Calculated properties

At the r²SCAN + SOC level, TiS$_{2}$Cl$_{2}$ (C2/m) shows a valence-band spin splitting of 0.00 meV, a linear spin-splitting coefficient for holes of 0.00 eV Å, a conduction band spin-splitting energy of 0.00 meV and a spin-splitting strength α in the conduction band of 0.00 eV Å. According to r2SCAN, LuRu (Pm$\bar{3}$m) has a C$_{abs}$/V of a small sphere in water (400–700 nm) of 20 μm²/μm³ and a C$_{abs}$/V of a small sphere in water (700–1350 nm) of 9.4 μm²/μm³.